DFT results

cubic HfB12 (111)/hexagonal BeO (10-10) by r²SCAN+rVV10 with HSE06 band edges (remark: this method failed a lab check: a barrier's change between two metals on one substrate) -> electron barrier 4.72 eV, hole barrier 4.88 eV